Computed values

NaSb [F-43m] | PBE | average DOS within approximately ±0.2 eV of the Fermi level: 2.005 states/eV per atom | average v$_{F}$: 2.961 10⁵ m/s | energy relative to the P21/c phase: 934.3 meV atom⁻¹
RhCu [Cmmm], at a pressure of 3 GPa | PBEsol | average DOS within approximately ±0.2 eV of the Fermi level: 1.247 states/eV per atom | average v$_{F}$: 3.503 10⁵ m/s
NbV [Pm-3m], lattice parameters set to NbW values | PBE+SOC | average DOS within approximately ±0.2 eV of the Fermi level: 2.017 states/eV per atom | average v$_{F}$: 3.646 10⁵ m/s
ordered HfSe$_{0.5}$S$_{0.5}$ [Imm2] | LAK | average DOS within approximately ±0.2 eV of the Fermi level: 0.056 states/eV per atom
RuCoPtSi$_{6}$ [Imm2], ε$_{biax}$ = +1% in the (100) plane, all other strains zero | WC | average DOS within approximately ±0.2 eV of the Fermi level: 0.386 states/eV per atom
Ca2Y2CP2 [P-6m2] | PBE (remark: doubtful) | average DOS within approximately ±0.2 eV of the Fermi level: 0.119 states/eV per atom
1T-NbTe2 [P-3m1] | r²SCAN+rVV10 | average DOS within approximately ±0.2 eV of the Fermi level: 0.642 states/eV per atom | average v$_{F}$: 4.472 10⁵ m/s
CaGa$_{2}$H$_{2}$ [P-3m1], lattice parameters set to BaGa$_{2}$H$_{2}$ values | PBEsol | average DOS within approximately ±0.2 eV of the Fermi level: 0.058 states/eV per atom
fluorite-type platinum dialuminide [Fm-3m], +1% (001) biaxial strain | MS2 | average DOS within approximately ±0.2 eV of the Fermi level: 0.389 states/eV per atom | average v$_{F}$: 10.02 10⁵ m/s
InNbS$_{4}$ [P-6m2] | PBE+D3(BJ) | average DOS within approximately ±0.2 eV of the Fermi level: 0.959 states/eV per atom
Cr$_{3}$Ge [Pm-3m] | PBE | average DOS within approximately ±0.2 eV of the Fermi level: 1.366 states/eV per atom | average v$_{F}$: 2.393 10⁵ m/s
Co2MoVP4 [P-6m2], +3% uniaxial strain along [0001] | LDA | average DOS within approximately ±0.2 eV of the Fermi level: 0.430 states/eV per atom | total energy per atom referenced to zero strain: 10.09 meV atom⁻¹ | longitudinal stress in uniaxial tension (+) or compression (−): 8.766 GPa